First-principles data

Crystal; System; Functional; Remark; ΔEsw (switching barrier) [meV per formula unit]
Mg and Si co-doped wurtzite GaN (8.33% and 8.33% of cation sites, respectively); (0001) film at +2% biaxial strain, one quasi-random Ga40Mg4Si4N48 cell, uniform polarization reversal through the layered hexagonal structure; HSE06 on r²SCAN+rVV10 geometries; not checked against measurements; 452.9